Computed values

A Va_{Ni}[0] center (13-fold site) in In2Ni6C (space group P4/mmm) (cell size N_atoms = 36) was studied in r²SCAN, where its average nearest-neighbor outward relaxation at the defect site equals 0.086 Å and its largest host-atom relaxation distance equals 0.120 Å.
A Va_{U}[0] center in NiUBa2O6 (space group Fm-3m) (cell size N_atoms = 40) was studied in GGA-PBEsol, where its average nearest-neighbor outward relaxation at the defect site equals 0.228 Å and its largest host-atom relaxation distance equals 0.266 Å.
Within r²SCAN, a neutral Sc vacancy (14-fold site) in Sc4Zn3Al (space group R-3m) (32-atom cell) is found to have an average nearest-neighbor outward relaxation at the defect site of -0.057 Å and a largest host-atom relaxation distance of 0.270 Å.
Within r2SCAN+rVV10, neutral W on the Br site (site 1 of 2) in WCl2Br2 (space group No. 71) (30-atom cell) is found to have an average nearest-neighbor outward relaxation at the defect site of -0.301 Å and a largest host-atom relaxation distance of 0.449 Å.
A neutral Si vacancy in GdMnSi (space group P4/nmm) (24-atom cell) was studied in GGA-PBEsol, where its average nearest-neighbor outward relaxation at the defect site equals -0.028 Å and its largest host-atom relaxation distance equals 0.070 Å.
Within r2SCAN+D3(BJ), a Sn_{Hf}[0] center (site 1 of 2) in ordered HfSnS1.5Se2.5 (space group P3m1) (cell size N_atoms = 36) is found to have an average nearest-neighbor outward relaxation at the defect site of 0.037 Å and a largest host-atom relaxation distance of 0.089 Å.
A Va_{Ag}[0] center (10-fold site) in Ag5F3Br2 (space group C2/m) (cell size N_atoms = 30) was studied in r²SCAN, where its average nearest-neighbor outward relaxation at the defect site equals -0.031 Å and its largest host-atom relaxation distance equals 0.268 Å.
A neutral In vacancy (next to 2 In and 4 Sb) in In6AsSb5 (space group P4mm) (24-atom cell) was studied in GGA-PBEsol, where its average nearest-neighbor outward relaxation at the defect site equals -0.431 Å and its largest host-atom relaxation distance equals 1.169 Å.
A Va_{Zr}[0] center (site 3 of 3) in Nb4Zr3N7 (space group Cm) (cell size N_atoms = 42) was studied in r²SCAN, where its average nearest-neighbor outward relaxation at the defect site equals 0.066 Å and its largest host-atom relaxation distance equals 0.249 Å.
A Va_{Ni}[0] center (6-fold site) in Al3AgNi2 (space group P3m1) (cell size N_atoms = 24) was studied in r²SCAN (remark: doubtful: the result may have an error that comes from the set-up or the analysis), where its average nearest-neighbor outward relaxation at the defect site equals -0.037 Å.
Within r²SCAN, a Mo_{Sn}[0] center in Sn2Mo (space group I4/mcm) (cell size N_atoms = 24) is found to have an average nearest-neighbor outward relaxation at the defect site of -0.048 Å and a largest host-atom relaxation distance of 0.124 Å.
A Va_{Mn}[0] center (next to 8 Ti) in Mn3NbTi2 (space group P4/mmm) (cell size N_atoms = 24) was studied in r²SCAN (remark: doubtful), where its average nearest-neighbor outward relaxation at the defect site equals -0.093 Å and its largest host-atom relaxation distance equals 0.097 Å.
Within r²SCAN, a Nb_{Ru}[0] center in Ru2MoNb3 (space group P4/mmm) (cell size N_atoms = 24) is found to have an average nearest-neighbor outward relaxation at the defect site of 0.003 Å and a largest host-atom relaxation distance of 0.055 Å.
A Va_{Hf}[0] center in Hf3ScN4 (space group Pm-3m) (cell size N_atoms = 32) was studied in r²SCAN, where its average nearest-neighbor outward relaxation at the defect site equals 0.087 Å and its largest host-atom relaxation distance equals 0.104 Å.
A Va_{Cd}[0] center in aluminate sodalite Al6Cd4O12S (cell size N_atoms = 46) was studied in r²SCAN, where its average nearest-neighbor outward relaxation at the defect site equals 0.081 Å and its largest host-atom relaxation distance equals 0.340 Å.
Within r²SCAN, a Va_{B}[0] center in PdPt3CaB (space group P6/mmm) (cell size N_atoms = 36) is found to have an average nearest-neighbor outward relaxation at the defect site of -0.006 Å and a largest host-atom relaxation distance of 0.152 Å.
Within r²SCAN, a Va_{Ag}[0] center (next to 8 Ag and 4 Au) in Ag3Au (space group C2/m) (cell size N_atoms = 36) is found to have an average nearest-neighbor outward relaxation at the defect site of -0.042 Å and a largest host-atom relaxation distance of 0.065 Å.
A Va_{Mn}[0] center in MnGeCl4 (space group C2/m) (cell size N_atoms = 36) was studied in r2SCAN+rVV10, where its average nearest-neighbor outward relaxation at the defect site equals 0.151 Å and its largest host-atom relaxation distance equals 0.812 Å.
A Va_{Ni}[0] center (site 1 of 4) in Ni8Y3La (space group Cm) (cell size N_atoms = 36) was studied in r²SCAN, where its average nearest-neighbor outward relaxation at the defect site equals 0.062 Å and its largest host-atom relaxation distance equals 0.470 Å.
Within r²SCAN, a neutral Si vacancy (next to 4 Si) in Si3C (space group P-3m1) (32-atom cell) is found to have an average nearest-neighbor outward relaxation at the defect site of -0.375 Å and a largest host-atom relaxation distance of 0.452 Å.
A Va_{O}[0] center (site 1 of 5) in SiO2 (space group Cmc21) (cell size N_atoms = 24) was studied in HSE, where its average nearest-neighbor outward relaxation at the defect site equals -0.309 Å and its largest host-atom relaxation distance equals 0.777 Å.
Within r²SCAN, a Va_{Hg}[0] center in ordered Cd0.5Hg0.5S0.5Te0.5 (space group I212121) (cell size N_atoms = 32) is found to have an average nearest-neighbor outward relaxation at the defect site of -0.211 Å and a largest host-atom relaxation distance of 0.347 Å.
Within GGA-PBEsol, a Va_{Cr}[0] center in CrTi3N4 (space group R-3m) (cell size N_atoms = 32) is found to have an average nearest-neighbor outward relaxation at the defect site of 0.070 Å and a largest host-atom relaxation distance of 0.080 Å.
Within r²SCAN, a Va_{H}[0] center in Cu2NaH2Se2O10 (space group C2/m) (cell size N_atoms = 34) is found to have an average nearest-neighbor outward relaxation at the defect site of 0.069 Å and a largest host-atom relaxation distance of 0.126 Å.